Relaxed structures from a DFT study of W at the coincidence interface of Rh(111) with two sheets of graphene

They can include metastable forms and reference structures, such as a clean host or a free molecule. Learned potentials proposed many of the starting structures, and made any amorphous part.

A periodic cell (Rh107W), relaxed in r2SCAN+rVV10:
108
Lattice="11.362 0 0 0 11.362 0 0 0 11.362" pbc="T T T"
Rh 3.784 0 0.001
W 7.575 0 0
Rh 1.893 1.893 0.001
Rh 5.692 1.883 -0.001
Rh 9.458 1.883 0
Rh 0.017 3.805 0
Rh 3.769 3.805 -0.001
Rh 7.574 3.79 0
Rh 1.893 5.681 0
Rh 5.682 5.681 0
Rh 9.466 5.682 0
Rh 0.017 7.556 0.001
Rh 3.769 7.556 0
Rh 7.574 7.573 0
Rh 1.893 9.469 0
Rh 5.691 9.479 0
Rh 9.457 9.479 0.001
Rh 0.003 11.361 -0.001
Rh 1.893 -0.001 1.893
Rh 5.691 0 1.883
Rh 9.458 0 1.883
Rh 3.789 1.894 1.894
Rh 7.575 1.883 1.883
Rh 11.36 1.894 1.895
Rh 1.893 3.786 1.897
Rh 5.68 3.785 1.894
Rh 9.469 3.785 1.894
Rh 3.788 5.68 1.897
Rh 7.574 5.681 1.892
Rh 11.36 5.681 1.897
Rh 1.893 7.576 1.897
Rh 5.68 7.576 1.894
Rh 9.469 7.577 1.895
Rh 3.789 9.467 1.894
Rh 7.575 9.478 1.883
Rh 11.36 9.468 1.894
Rh 0.017 0 3.805
Rh 3.77 0 3.805
Rh 7.574 0 3.79
Rh 1.893 1.897 3.786
Rh 5.68 1.894 3.786
Rh 9.469 1.894 3.786
Rh 3.788 3.786 3.786
Rh 7.574 3.805 3.805
Rh 11.36 3.786 3.786
Rh 1.893 5.681 3.789
Rh 5.677 5.681 3.786
Rh 9.471 5.68 3.786
Rh 3.788 7.576 3.786
Rh 7.575 7.556 3.805
Rh 11.36 7.575 3.786
Rh 1.893 9.464 3.786
Rh 5.68 9.467 3.786
Rh 9.469 9.468 3.786
Rh 1.893 0 5.681
Rh 5.682 0 5.681
Rh 9.467 0 5.681
Rh 3.788 1.897 5.681
Rh 7.575 1.892 5.681
Rh 11.36 1.897 5.681
Rh 1.893 3.788 5.681
Rh 5.677 3.786 5.681
Rh 9.472 3.786 5.681
Rh 0.001 5.681 5.681
Rh 3.786 5.681 5.681
Rh 7.574 5.681 5.681
Rh 1.893 7.573 5.681
Rh 5.677 7.575 5.681
Rh 9.471 7.575 5.681
Rh 3.788 9.465 5.681
Rh 7.574 9.469 5.681
Rh 11.36 9.465 5.681
Rh 0.017 0 7.557
Rh 3.77 -0.001 7.558
Rh 7.575 0 7.572
Rh 1.893 1.897 7.576
Rh 5.68 1.894 7.577
Rh 9.468 1.895 7.577
Rh 3.788 3.786 7.576
Rh 7.574 3.805 7.557
Rh 11.36 3.786 7.576
Rh 1.893 5.681 7.573
Rh 5.677 5.681 7.576
Rh 9.471 5.681 7.577
Rh 3.788 7.576 7.576
Rh 7.574 7.557 7.557
Rh 11.36 7.576 7.576
Rh 1.893 9.465 7.576
Rh 5.68 9.468 7.576
Rh 9.469 9.467 7.577
Rh 1.893 0 9.47
Rh 5.69 0 9.479
Rh 9.458 0 9.479
Rh 3.789 1.894 9.468
Rh 7.574 1.883 9.479
Rh 11.36 1.895 9.468
Rh 1.893 3.786 9.465
Rh 5.68 3.785 9.467
Rh 9.468 3.786 9.468
Rh 3.788 5.681 9.465
Rh 7.574 5.681 9.47
Rh 11.36 5.681 9.465
Rh 1.893 7.576 9.465
Rh 5.68 7.577 9.468
Rh 9.468 7.577 9.468
Rh 3.789 9.468 9.467
Rh 7.574 9.478 9.479
Rh 11.359 9.467 9.468

A periodic cell (Rh108W), relaxed in r2SCAN+rVV10:
109
Lattice="11.362 0 0 0 11.362 0 0 0 11.362" pbc="T T T"
Rh 0.043 0.005 0.035
Rh 3.749 0.006 0.033
W 1.893 1.366 1.888
Rh 7.576 1.914 1.887
Rh 4.135 1.978 1.887
Rh 11.016 1.981 1.886
Rh 1.895 3.909 1.888
Rh 5.739 3.891 1.888
Rh 9.413 3.892 1.886
Rh 3.798 5.696 1.885
Rh 7.577 5.697 1.887
Rh 11.354 5.696 1.889
Rh 5.723 7.525 1.887
Rh 9.43 7.527 1.888
Rh 1.895 7.593 1.887
Rh 4.009 9.369 1.887
Rh 11.144 9.372 1.889
Rh 7.576 9.461 1.887
Rh 1.897 10.506 1.886
Rh 5.728 11.344 1.888
Rh 9.424 11.345 1.886
Rh 0.041 0.006 3.741
Rh 3.748 0.006 3.74
Rh 7.577 0.003 3.794
Rh 5.726 1.905 3.838
Rh 9.427 1.904 3.839
Rh 3.806 3.804 3.798
Rh 7.576 3.805 3.795
Rh 11.347 3.802 3.798
Rh 1.895 5.696 3.791
Rh 5.695 5.694 3.802
Rh 9.458 5.695 3.803
Rh 3.801 7.571 3.793
Rh 7.577 7.577 3.79
Rh 11.352 7.571 3.792
Rh 5.705 9.468 3.803
Rh 9.448 9.469 3.804
Rh 1.894 9.372 4.001
Rh 1.896 1.979 4.128
Rh 3.847 1.904 5.719
Rh 7.577 1.897 5.688
Rh 11.305 1.905 5.719
Rh 5.696 3.804 5.688
Rh 9.457 3.804 5.688
Rh 1.895 3.891 5.731
Rh 3.809 5.695 5.687
Rh 7.576 5.693 5.687
Rh 11.343 5.696 5.687
Rh 1.895 7.526 5.715
Rh 5.692 7.584 5.684
Rh 9.461 7.584 5.684
Rh 3.811 9.468 5.696
Rh 7.576 9.475 5.674
Rh 11.34 9.469 5.696
Rh 1.896 11.344 5.72
Rh 5.688 11.36 5.679
Rh 9.464 11.359 5.68
Rh 3.802 0.003 7.568
Rh 7.576 0 7.568
Rh 11.351 0.002 7.568
Rh 1.895 1.914 7.568
Rh 5.697 1.897 7.568
Rh 9.456 1.895 7.568
Rh 3.804 3.804 7.568
Rh 7.576 3.79 7.569
Rh 11.349 3.805 7.568
Rh 1.896 5.697 7.568
Rh 5.696 5.693 7.568
Rh 9.457 5.693 7.568
Rh 3.798 7.576 7.568
Rh 7.576 7.596 7.568
Rh 11.354 7.579 7.568
Rh 1.895 9.461 7.568
Rh 5.682 9.476 7.568
Rh 9.47 9.476 7.568
Rh 3.847 1.904 9.418
Rh 7.576 1.897 9.447
Rh 11.306 1.906 9.418
Rh 5.696 3.803 9.448
Rh 9.457 3.803 9.449
Rh 1.894 3.891 9.405
Rh 3.81 5.695 9.45
Rh 7.576 5.693 9.449
Rh 11.344 5.696 9.449
Rh 1.896 7.527 9.422
Rh 3.813 9.469 9.438
Rh 11.341 9.469 9.44
Rh 1.895 11.345 9.416
Rh 5.692 7.583 9.452
Rh 9.461 7.585 9.453
Rh 7.576 9.475 9.462
Rh 5.689 11.359 9.456
Rh 9.465 11.359 9.457
Rh 1.895 1.979 11.01
Rh 1.896 9.373 11.134
Rh 7.576 0.002 11.342
Rh 5.726 1.905 11.297
Rh 9.425 1.905 11.298
Rh 3.805 3.803 11.34
Rh 7.576 3.805 11.341
Rh 11.346 3.804 11.338
Rh 1.896 5.695 11.346
Rh 5.695 5.695 11.334
Rh 9.458 5.696 11.335
Rh 3.801 7.572 11.344
Rh 7.576 7.577 11.347
Rh 11.352 7.571 11.344
Rh 5.704 9.468 11.332
Rh 9.448 9.469 11.334

A periodic cell (C64Rh90W), relaxed in r2SCAN+rVV10 with the first 45 atoms held:
155
Lattice="9.3746 2.3196 0 -6.6962 6.9589 0 0 0 22.1977" pbc="T T T"
C -3.356 3.497 15.655
C 5.347 3.485 15.655
C 4 3.873 15.656
C 6.356 4.457 15.656
C 3.663 5.233 15.655
C 4.673 6.205 15.656
C 5.68 2.144 15.91
C 3.005 2.914 15.913
C 7.684 4.075 15.913
C -2.361 4.456 15.91
C 2.336 5.615 15.91
C 4.34 7.546 15.913
C 4.676 1.186 16.094
C 3.344 1.572 16.113
C 7.012 1.767 16.105
C -0.698 2.72 16.113
C 8.012 2.727 16.094
C 1.674 3.304 16.094
C -1.03 4.066 16.094
C 1.343 4.65 16.105
C -2.7 5.798 16.105
C -4.032 6.185 16.094
C 2.008 6.963 16.094
C 3.008 7.923 16.113
C 2.346 0.584 16.37
C 0.992 0.979 16.419
C 0.657 2.349 16.37
C 9.347 2.323 16.37
C -0.012 5.023 16.354
C -0.347 6.391 16.391
C -1.7 6.785 16.354
C 0.67 7.366 16.354
Rh 0.968 2.531 18.628
Rh 9.034 2.502 18.628
Rh -0.329 4.842 18.623
Rh -4.348 7.182 18.628
Rh -1.699 7.15 18.623
Rh 0.985 7.182 18.623
Rh -1.703 2.513 18.7
Rh 3.668 2.546 18.7
Rh 6.334 2.536 18.697
Rh -3.027 4.827 18.697
Rh 5.01 4.845 18.724
Rh 2.348 4.853 18.697
Rh 3.69 7.157 18.7
Rh 0.994 0.979 0.811
Rh 3.678 0.978 0.803
Rh -3.028 3.3 0.804
Rh -0.348 3.306 0.803
Rh 2.332 3.3 0.809
Rh 5.011 3.299 0.806
Rh 7.686 3.3 0.81
Rh -4.364 5.615 0.806
Rh -1.686 5.618 0.803
Rh 0.991 5.616 0.798
Rh 3.671 5.615 0.806
Rh -0.348 7.937 0.798
Rh 2.327 7.931 0.808
Rh -1.684 2.51 2.988
Rh 0.989 2.527 3.008
Rh 3.666 2.523 3.005
Rh 6.349 2.52 3.002
Rh 9.029 2.525 3.011
Rh -3.022 4.849 3.002
Rh -0.351 4.847 3.001
Rh 2.325 4.846 3
Rh 5.012 4.845 2.998
Rh -4.379 7.173 2.989
Rh -1.689 7.164 3.002
Rh 1.004 7.171 2.983
Rh 3.675 7.166 3.006
Rh -0.345 1.754 5.206
Rh 2.331 1.753 5.208
Rh 5.008 1.753 5.195
Rh -1.686 4.085 5.203
Rh 0.991 4.077 5.194
Rh 3.671 4.075 5.207
Rh 6.349 4.073 5.207
Rh -5.706 6.388 5.205
Rh -3.015 6.386 5.203
Rh -0.357 6.388 5.203
Rh 2.33 6.394 5.206
Rh 5.012 6.391 5.194
Rh 0.988 8.715 5.204
Rh 1.006 0.96 7.364
Rh 3.686 0.958 7.364
Rh -3.016 3.324 7.368
Rh -0.363 3.322 7.363
Rh 2.316 3.319 7.364
Rh 5.001 3.278 7.368
Rh 7.697 3.324 7.369
Rh -4.34 5.621 7.366
W -1.689 5.619 7.449
Rh 0.965 5.616 7.368
Rh 3.696 5.623 7.368
Rh -0.361 7.916 7.367
Rh 2.306 7.936 7.367
Rh -1.681 2.531 9.534
Rh 0.996 2.514 9.504
Rh 3.66 2.533 9.516
Rh 6.36 2.536 9.507
Rh 9.031 2.521 9.504
Rh 2.337 4.841 9.513
Rh 5.006 4.832 9.532
Rh -3.022 4.857 9.54
Rh -0.36 4.85 9.537
Rh -4.364 7.167 9.529
Rh -1.686 7.159 9.535
Rh 0.988 7.16 9.525
Rh 3.653 7.161 9.51
C -3.335 3.519 12.538
C 5.368 3.512 12.529
C 5.032 4.869 12.46
C 3.689 5.258 12.527
C -1.663 1.776 12.624
C 4.363 2.546 12.601
C 3.022 2.935 12.608
C -1.996 3.131 12.614
C 6.706 3.126 12.613
C 2.685 4.292 12.596
C -3.67 4.871 12.619
C -5.012 5.257 12.626
C 3.355 6.611 12.609
C 0.009 0.037 12.717
C 2.354 0.616 12.713
C 4.698 1.196 12.74
C -0.325 1.39 12.702
C 7.039 1.777 12.745
C 2.02 1.97 12.692
C 0.68 2.357 12.706
C 0.346 3.711 12.745
C -0.994 4.096 12.744
C 1.35 4.678 12.731
C -5.347 6.608 12.704
C 2.018 6.996 12.74
C -1.329 5.448 12.815
C -2.667 5.834 12.755
C 1.015 6.03 12.802
C -3.002 7.187 12.757
C -0.661 7.769 12.808
C 1.683 8.349 12.757
C -0.325 6.416 12.865
Rh -0.337 1.748 20.845
Rh 2.323 1.747 20.842
Rh 5.01 1.738 20.832
Rh -1.675 4.08 20.834
Rh 0.986 4.06 20.823
Rh 3.661 4.064 20.843
Rh 6.361 4.066 20.842
Rh -5.71 6.4 20.846
Rh -3.035 6.402 20.825
Rh -0.348 6.393 20.825
Rh 2.319 6.398 20.832
Rh 5.008 6.404 20.842
Rh 1.006 8.716 20.826

A periodic cell (C64Rh90W), relaxed in r2SCAN+rVV10 with the first 45 atoms held:
155
Lattice="9.3746 2.3196 0 -6.6962 6.9589 0 0 0 22.1977" pbc="T T T"
C -3.356 3.497 15.655
C 5.347 3.485 15.655
C 4 3.873 15.656
C 6.356 4.457 15.656
C 3.663 5.233 15.655
C 4.673 6.205 15.656
C 5.68 2.144 15.91
C 3.005 2.914 15.913
C 7.684 4.075 15.913
C -2.361 4.456 15.91
C 2.336 5.615 15.91
C 4.34 7.546 15.913
C 4.676 1.186 16.094
C 3.344 1.572 16.113
C 7.012 1.767 16.105
C -0.698 2.72 16.113
C 8.012 2.727 16.094
C 1.674 3.304 16.094
C -1.03 4.066 16.094
C 1.343 4.65 16.105
C -2.7 5.798 16.105
C -4.032 6.185 16.094
C 2.008 6.963 16.094
C 3.008 7.923 16.113
C 2.346 0.584 16.37
C 0.992 0.979 16.419
C 0.657 2.349 16.37
C 9.347 2.323 16.37
C -0.012 5.023 16.354
C -0.347 6.391 16.391
C -1.7 6.785 16.354
C 0.67 7.366 16.354
Rh 0.968 2.531 18.628
Rh 9.034 2.502 18.628
Rh -0.329 4.842 18.623
Rh -4.348 7.182 18.628
Rh -1.699 7.15 18.623
Rh 0.985 7.182 18.623
Rh -1.703 2.513 18.7
Rh 3.668 2.546 18.7
Rh 6.334 2.536 18.697
Rh -3.027 4.827 18.697
Rh 5.01 4.845 18.724
Rh 2.348 4.853 18.697
Rh 3.69 7.157 18.7
Rh 0.991 0.98 0.807
Rh 3.677 0.98 0.803
Rh -3.029 3.298 0.808
Rh -0.349 3.303 0.803
Rh 2.332 3.299 0.811
Rh 5.011 3.298 0.804
Rh 7.686 3.298 0.809
Rh -4.366 5.619 0.81
Rh -1.686 5.618 0.802
Rh 0.993 5.617 0.798
Rh 3.668 5.616 0.803
Rh -0.347 7.938 0.801
Rh 2.327 7.933 0.806
Rh -1.683 2.522 3.006
Rh 0.993 2.524 3.007
Rh 3.665 2.529 3.006
Rh 6.349 2.525 3
Rh 9.032 2.526 3.006
Rh -3.026 4.849 3.006
Rh -0.362 4.85 2.983
Rh 2.325 4.842 3.002
Rh 5.02 4.853 2.981
Rh -4.365 7.154 2.988
Rh -1.689 7.17 3.002
Rh 0.992 7.161 2.999
Rh 3.669 7.165 3.006
Rh -0.348 1.753 5.195
Rh 2.331 1.769 5.205
Rh 5.008 1.756 5.194
Rh -1.691 4.069 5.204
Rh 1 4.069 5.202
Rh 3.659 4.07 5.205
Rh 6.344 4.075 5.206
Rh -5.702 6.393 5.207
Rh -3.022 6.393 5.203
Rh -0.349 6.391 5.206
Rh 2.33 6.391 5.194
Rh 5.007 6.395 5.205
Rh 0.989 8.711 5.204
Rh 1.001 1.005 7.362
Rh 3.654 1.003 7.364
Rh -3.053 3.295 7.372
Rh -0.322 3.301 7.363
W 2.33 3.298 7.446
Rh 4.981 3.298 7.37
Rh 7.711 3.305 7.364
Rh -4.359 5.642 7.368
Rh -1.675 5.598 7.367
Rh 1.008 5.596 7.367
Rh 3.658 5.594 7.37
Rh 2.322 7.916 7.362
Rh -0.364 7.96 7.364
Rh -1.7 2.522 9.51
Rh 0.991 2.526 9.536
Rh 3.662 2.526 9.54
Rh 6.369 2.526 9.514
Rh 9.025 2.507 9.51
Rh -0.354 4.842 9.526
Rh 2.321 4.831 9.54
Rh -3.03 4.855 9.506
Rh -4.365 7.173 9.529
Rh -1.675 7.159 9.5
Rh 0.98 7.17 9.506
Rh 3.668 7.18 9.51
Rh 5.003 4.847 9.55
C 5.319 3.49 12.532
C 4.984 4.848 12.467
C 3.641 5.236 12.541
C 5.992 5.817 12.537
C 4.314 2.525 12.615
C 2.975 2.914 12.638
C -2.044 3.11 12.612
C 6.658 3.104 12.6
C 7.664 4.074 12.612
C 2.638 4.27 12.625
C -3.717 4.849 12.616
C 3.307 6.589 12.61
C 4.315 7.555 12.621
C 2.307 0.594 12.718
C 4.65 1.174 12.739
C -0.373 1.369 12.69
C 6.991 1.755 12.73
C 1.972 1.948 12.712
C 0.632 2.336 12.719
C 9.336 2.334 12.701
C -1.042 4.075 12.746
C -2.715 5.812 12.746
C -5.395 6.586 12.697
C 1.97 6.974 12.735
C 1.635 8.327 12.739
C 0.298 3.689 12.763
C 1.302 4.656 12.755
C -1.377 5.427 12.807
C 0.967 6.008 12.806
C -3.05 7.166 12.756
C -0.708 7.747 12.797
C -0.373 6.394 12.857
Rh -0.339 1.75 20.843
Rh 2.325 1.746 20.843
Rh 5.011 1.739 20.832
Rh -1.68 4.079 20.835
Rh 0.986 4.059 20.824
Rh 3.661 4.065 20.843
Rh 6.361 4.068 20.842
Rh -5.707 6.4 20.843
Rh -3.032 6.4 20.826
Rh -0.349 6.392 20.824
Rh 2.317 6.397 20.832
Rh 5.007 6.407 20.845
Rh 1.005 8.713 20.825

A periodic cell (C64Rh90W), relaxed in r2SCAN+rVV10 with the first 45 atoms held:
155
Lattice="9.3746 2.3196 0 -6.6962 6.9589 0 0 0 22.1977" pbc="T T T"
C -3.356 3.497 15.655
C 5.347 3.485 15.655
C 4 3.873 15.656
C 6.356 4.457 15.656
C 3.663 5.233 15.655
C 4.673 6.205 15.656
C 5.68 2.144 15.91
C 3.005 2.914 15.913
C 7.684 4.075 15.913
C -2.361 4.456 15.91
C 2.336 5.615 15.91
C 4.34 7.546 15.913
C 4.676 1.186 16.094
C 3.344 1.572 16.113
C 7.012 1.767 16.105
C -0.698 2.72 16.113
C 8.012 2.727 16.094
C 1.674 3.304 16.094
C -1.03 4.066 16.094
C 1.343 4.65 16.105
C -2.7 5.798 16.105
C -4.032 6.185 16.094
C 2.008 6.963 16.094
C 3.008 7.923 16.113
C 2.346 0.584 16.37
C 0.992 0.979 16.419
C 0.657 2.349 16.37
C 9.347 2.323 16.37
C -0.012 5.023 16.354
C -0.347 6.391 16.391
C -1.7 6.785 16.354
C 0.67 7.366 16.354
Rh 0.968 2.531 18.628
Rh 9.034 2.502 18.628
Rh -0.329 4.842 18.623
Rh -4.348 7.182 18.628
Rh -1.699 7.15 18.623
Rh 0.985 7.182 18.623
Rh -1.703 2.513 18.7
Rh 3.668 2.546 18.7
Rh 6.334 2.536 18.697
Rh -3.027 4.827 18.697
Rh 5.01 4.845 18.724
Rh 2.348 4.853 18.697
Rh 3.69 7.157 18.7
Rh 0.993 0.981 0.807
Rh 3.676 0.978 0.805
Rh -3.028 3.298 0.804
Rh -0.35 3.305 0.808
Rh 2.332 3.298 0.805
Rh 5.011 3.299 0.806
Rh 7.686 3.3 0.806
Rh -4.364 5.616 0.81
Rh -1.686 5.619 0.798
Rh 0.989 5.618 0.798
Rh 3.669 5.614 0.806
Rh -0.347 7.938 0.801
Rh 2.326 7.935 0.807
Rh -1.683 2.523 3.006
Rh 0.988 2.527 3.007
Rh 3.664 2.528 3.004
Rh 6.353 2.524 3
Rh 9.03 2.513 2.988
Rh -0.352 4.842 3.001
Rh 5.012 4.845 3
Rh -3.038 4.855 2.983
Rh 2.337 4.853 2.983
Rh -4.369 7.171 3.007
Rh -1.689 7.165 2.999
Rh 0.99 7.162 3.001
Rh 3.67 7.168 3.01
Rh -0.349 1.768 5.205
Rh 2.329 1.757 5.195
Rh 5.008 1.755 5.205
Rh -1.68 4.068 5.203
Rh 0.978 4.07 5.202
Rh 3.667 4.077 5.206
Rh 6.347 4.073 5.194
Rh -5.701 6.394 5.205
Rh -3.027 6.39 5.204
Rh -0.35 6.392 5.194
Rh 2.328 6.397 5.204
Rh 5.006 6.388 5.204
Rh 0.991 8.712 5.204
Rh 0.975 1.003 7.361
Rh 3.653 1 7.361
Rh -3.002 3.302 7.369
W -0.349 3.298 7.444
Rh 2.302 3.296 7.366
Rh 5.032 3.306 7.367
Rh 7.697 3.326 7.366
Rh -4.353 5.6 7.368
Rh -1.674 5.597 7.366
Rh 0.979 5.594 7.366
Rh 3.646 5.615 7.371
Rh -0.358 7.918 7.364
Rh 2.339 7.962 7.364
Rh -1.681 2.531 9.539
Rh 0.978 2.527 9.537
Rh 3.682 2.525 9.515
Rh 6.352 2.508 9.513
Rh 9.033 2.525 9.528
Rh -0.355 4.838 9.534
Rh 2.317 4.839 9.531
Rh 4.994 4.84 9.524
Rh -3.028 4.851 9.533
Rh -4.356 7.162 9.505
Rh -1.695 7.179 9.506
Rh 0.994 7.174 9.5
Rh 3.665 7.165 9.508
C 5.351 3.457 12.536
C 5.016 4.814 12.474
C 3.673 5.203 12.54
C 6.024 5.783 12.543
C 4.346 2.491 12.605
C 3.006 2.881 12.617
C -2.012 3.075 12.625
C 6.69 3.071 12.614
C 7.696 4.04 12.636
C 2.67 4.236 12.614
C -3.686 4.815 12.611
C 3.339 6.556 12.617
C 4.346 7.522 12.624
C -0.342 1.335 12.711
C 2.003 1.915 12.696
C 0.664 2.302 12.722
C 1.334 4.622 12.748
C -2.683 5.779 12.737
C -5.363 6.553 12.699
C 2.003 6.941 12.743
C -3.018 7.132 12.742
C -4.358 7.519 12.704
C -2.015 8.1 12.731
C 0.327 8.68 12.739
C 2.672 9.26 12.717
C 0.33 3.655 12.765
C -1.01 4.041 12.754
C -1.345 5.393 12.804
C 0.999 5.974 12.806
C -0.677 7.714 12.796
C 1.667 8.293 12.754
C -0.341 6.36 12.853
Rh -0.339 1.75 20.844
Rh 2.324 1.747 20.842
Rh 5.011 1.739 20.834
Rh -1.677 4.08 20.833
Rh 0.986 4.061 20.824
Rh 3.661 4.065 20.841
Rh 6.361 4.067 20.842
Rh -5.704 6.399 20.846
Rh -3.036 6.403 20.823
Rh -0.349 6.392 20.823
Rh 2.318 6.401 20.836
Rh 5.004 6.403 20.845
Rh 1.005 8.712 20.823

A periodic cell (C64Rh90W), relaxed in r2SCAN+rVV10 with the first 45 atoms held:
155
Lattice="9.3746 2.3196 0 -6.6962 6.9589 0 0 0 22.1977" pbc="T T T"
C -3.356 3.497 15.655
C 5.347 3.485 15.655
C 4 3.873 15.656
C 6.356 4.457 15.656
C 3.663 5.233 15.655
C 4.673 6.205 15.656
C 5.68 2.144 15.91
C 3.005 2.914 15.913
C 7.684 4.075 15.913
C -2.361 4.456 15.91
C 2.336 5.615 15.91
C 4.34 7.546 15.913
C 4.676 1.186 16.094
C 3.344 1.572 16.113
C 7.012 1.767 16.105
C -0.698 2.72 16.113
C 8.012 2.727 16.094
C 1.674 3.304 16.094
C -1.03 4.066 16.094
C 1.343 4.65 16.105
C -2.7 5.798 16.105
C -4.032 6.185 16.094
C 2.008 6.963 16.094
C 3.008 7.923 16.113
C 2.346 0.584 16.37
C 0.992 0.979 16.419
C 0.657 2.349 16.37
C 9.347 2.323 16.37
C -0.012 5.023 16.354
C -0.347 6.391 16.391
C -1.7 6.785 16.354
C 0.67 7.366 16.354
Rh 0.968 2.531 18.628
Rh 9.034 2.502 18.628
Rh -0.329 4.842 18.623
Rh -4.348 7.182 18.628
Rh -1.699 7.15 18.623
Rh 0.985 7.182 18.623
Rh -1.703 2.513 18.7
Rh 3.668 2.546 18.7
Rh 6.334 2.536 18.697
Rh -3.027 4.827 18.697
Rh 5.01 4.845 18.724
Rh 2.348 4.853 18.697
Rh 3.69 7.157 18.7
Rh 0.991 0.978 0.811
Rh 3.676 0.976 0.803
Rh -3.026 3.299 0.807
Rh -0.349 3.304 0.803
Rh 2.33 3.299 0.806
Rh 5.01 3.297 0.807
Rh 7.687 3.296 0.806
Rh -4.363 5.618 0.806
Rh -1.687 5.618 0.799
Rh 0.991 5.617 0.8
Rh 3.669 5.617 0.806
Rh -0.347 7.937 0.8
Rh 2.327 7.933 0.803
Rh -1.699 2.528 2.987
Rh 0.988 2.52 3.007
Rh 3.677 2.533 2.986
Rh 6.354 2.521 3.002
Rh 9.032 2.525 3.007
Rh -0.351 4.841 2.999
Rh 2.324 4.841 3.001
Rh 5.008 4.844 3.002
Rh -3.027 4.851 3.002
Rh -4.369 7.169 3.006
Rh -1.69 7.168 2.999
Rh 0.996 7.164 2.999
Rh 3.673 7.154 2.986
Rh -0.34 1.745 5.204
Rh 2.319 1.748 5.204
Rh 5.006 1.755 5.205
Rh -1.69 4.069 5.205
Rh 0.989 4.072 5.192
Rh 3.667 4.077 5.204
Rh 6.344 4.068 5.204
Rh -5.704 6.404 5.204
Rh -3.026 6.393 5.192
Rh -0.349 6.391 5.204
Rh 2.333 6.392 5.204
Rh 5.013 6.392 5.203
Rh 0.991 8.71 5.192
W 0.99 0.978 7.442
Rh 3.641 0.975 7.364
Rh -3.014 3.278 7.37
Rh -0.333 3.276 7.363
Rh 2.318 3.273 7.364
Rh 4.983 3.297 7.369
Rh 7.713 3.302 7.365
Rh -4.383 5.64 7.365
Rh -1.706 5.636 7.363
Rh 0.984 5.594 7.363
Rh 3.679 5.64 7.369
Rh -0.326 7.944 7.363
Rh 2.341 7.963 7.363
Rh -1.685 2.522 9.535
Rh 0.982 2.514 9.535
Rh 3.663 2.522 9.533
Rh 6.341 2.516 9.505
Rh 9.036 2.523 9.535
Rh -3.019 4.844 9.506
Rh 5.007 4.842 9.521
Rh -0.365 4.855 9.505
Rh 2.324 4.851 9.505
Rh 0.987 7.144 9.504
Rh -4.374 7.171 9.536
Rh -1.672 7.171 9.506
Rh 3.668 7.166 9.534
C 5.361 3.443 12.549
C 5.026 4.8 12.482
C 3.684 5.188 12.545
C 6.034 5.768 12.541
C 4.356 2.477 12.62
C 3.016 2.866 12.636
C -2.002 3.061 12.615
C 6.7 3.057 12.625
C 7.706 4.026 12.638
C 2.68 4.222 12.621
C -3.676 4.801 12.61
C 3.349 6.542 12.614
C 4.356 7.508 12.627
C -0.332 1.321 12.723
C 2.014 1.901 12.719
C 0.674 2.288 12.733
C -1 4.027 12.736
C 1.344 4.609 12.74
C -2.673 5.765 12.731
C -5.353 6.539 12.715
C 2.012 6.926 12.739
C -3.009 7.118 12.748
C -4.348 7.506 12.726
C -2.004 8.085 12.738
C 0.337 8.666 12.744
C 2.682 9.246 12.733
C 0.34 3.641 12.755
C -1.335 5.379 12.79
C 1.009 5.96 12.795
C -0.331 6.346 12.845
C -0.666 7.699 12.796
C 1.677 8.279 12.757
Rh -0.34 1.749 20.843
Rh 2.324 1.747 20.843
Rh 5.011 1.74 20.832
Rh -1.677 4.08 20.832
Rh 0.986 4.059 20.823
Rh 3.661 4.067 20.845
Rh 6.358 4.066 20.845
Rh -5.706 6.401 20.843
Rh -3.035 6.403 20.823
Rh -0.348 6.392 20.825
Rh 2.319 6.396 20.832
Rh 5.01 6.402 20.845
Rh 1.006 8.712 20.823
